Computed values

crystal & space group & case & theory & largest O–ligand distance in the first coordination shell [angstrom] & (001) out-of-plane strain [%] \\
\hline
monoclinic VP$_2$O$_7$ & P2$_1$/c, #14 & -1.6% biaxial strain parallel to (001) & GGA-PBEsol & 1.605 & 0.281 \\
orthorhombic ordered Ge$_{0.5}$Si$_{0.5}$O$_2$ & Cmmm, #65 & +3% biaxial strain parallel to (001) & GGA-PBEsol & 2.004 & -1.540 \\